Simulation summary

[DFT-r2SCAN] Ca₂PdPt₃Zn₄ (#115): average Bader volume of Ca = 13.7 Å^3, average Bader volume of Pd = 20.2 Å^3, average Bader volume of Pt = 26.6 Å^3, average Bader volume of Zn = 14.2 Å^3
[r2SCAN+U+rVV10] MnO2 (R-3m): effective valence band density of states (300 K) = 1.1e+21 cm⁻³, energy separation to the next valence band of the same spin = 0.01 eV, absolute VBM↑–VBM↓ separation = 0.19 eV